Computed values

Calculations on hexagonal cesium cadmium phosphide CsCdP (space group P$\bar{6}$m2) with HSE06 yield an E$_f$ of -0.4 eV atom⁻¹.
Calculations on monoclinic AsCaPZn$_2$ (space group P2$_1$/m) with r2SCAN yield an E$_f$ of -0.8 eV atom⁻¹.
With r2SCAN, we obtain for cubic K$_2$Nb$_2$O$_{12}$Si$_3$ (space group P2$_1$3) an E$_f$ of -2.9 eV atom⁻¹.
Calculations on orthorhombic Sr-Pt-Al compound SrPtAl$_2$ (space group Cmcm) with r2SCAN yield an E$_f$ of -0.9 eV atom⁻¹.
With r²SCAN+rVV10, we obtain for trigonal B$_2$GaN$_2$ (space group P$\bar{3}$m1) an E$_f$ of -1.0 eV atom⁻¹.
Calculations on tetragonal yttrium bismuth telluride YBiTe (space group P4/nmm) with PBE yield an E$_f$ of -1.0 eV atom⁻¹.
With r2SCAN, we obtain for tetragonal sodium aluminum silicide NaAlSi (space group P4/nmm) an E$_f$ of -0.1 eV atom⁻¹.
As measured, CaO6P2 (amorphous) has a formation enthalpy of -2.828 eV/atom (298 K). Calculations on tetragonal CaO$_6$P$_2$ (space group P4$_1$2$_1$2) (no spin) with r2SCAN yield an E$_f$ of -2.7 eV atom⁻¹.
With r2SCAN, we obtain for hexagonal magnesium gallium germanide MgGaGe (space group P$\bar{6}$2m) an E$_f$ of 0.0 eV atom⁻¹.
With r2SCAN, we obtain for Li2TcSi3 (space group P63/mmc) an E$_f$ of -0.2 eV atom⁻¹.
With PBE, we obtain for tetragonal Lu-Pd-Al compound LuPd$_4$Al$_4$ (space group P4/mmm) an E$_f$ of -0.8 eV atom⁻¹.
With PBE, we obtain for CaAu2Al (space group P63/mmc) an E$_f$ of -0.7 eV atom⁻¹.
Calculations on cubic Sc-Zr-Cu-Zn compound ScZrCuZn (space group F$\bar{4}$3m) with r2SCAN yield an E$_f$ of -0.2 eV atom⁻¹.
Calculations on tetragonal calcium zinc fluoride CaZnF$_4$ (space group I4/mcm) with r2SCAN yield an E$_f$ of -3.4 eV atom⁻¹.
With r2SCAN, we obtain for ThOS (space group P4/nmm) an E$_f$ of -3.4 eV atom⁻¹.
Calculations on orthorhombic osmium phosphide OsP (space group Pnma) with r2SCAN yield an E$_f$ of -0.2 eV atom⁻¹.
With r2SCAN, we obtain for triclinic NbO$_5$P (space group P$\bar{1}$) (no spin) an E$_f$ of -2.7 eV atom⁻¹.
With r2SCAN, we obtain for tetragonal molybdenum silicide Mo$_3$Si$_4$ (space group I4/mmm) an E$_f$ of -0.4 eV atom⁻¹.
With r2SCAN, we obtain for Ti2TaC3 (space group P-3m1) an E$_f$ of -0.9 eV atom⁻¹.
Calculations on half-Heusler MgPtSb (space group F-43m) with PBEsol yield an E$_f$ of -0.7 eV atom⁻¹.
With r²SCAN+rVV10, we obtain for Hf3Zr9O4 (space group R32) an E$_f$ of -1.5 eV atom⁻¹.
With r²SCAN+rVV10, we obtain for trigonal magnesium aluminum lead carbide Mg$_2$Al$_2$PbC$_2$ (space group P$\bar{3}$m1) (no spin) an E$_f$ of -0.1 eV atom⁻¹.
With PBEsol, we obtain for hexagonal SSeTa (space group P6$_3$mc) an E$_f$ of -1.0 eV atom⁻¹.
With r²SCAN+rVV10, we obtain for ThSe2 (space group Pnma) an E$_f$ of -2.0 eV atom⁻¹.